crystal	space group	method	PDOS(E$_{F}$) of calcium 3d orbitals per eV per atom of Ca	PDOS(E$_{F}$) of iridium 5d orbitals per eV per atom of Ir	PDOS(E$_{F}$) of palladium 4d orbitals per eV per atom of Pd	PDOS(E$_{F}$) of silicon 3p orbitals per eV per atom of Si
Ca$_{2}$IrPd$_{3}$Si$_{4}$	P-4m2, tetragonal	DFT (r2SCAN)	0.31	0.47	0.20	0.35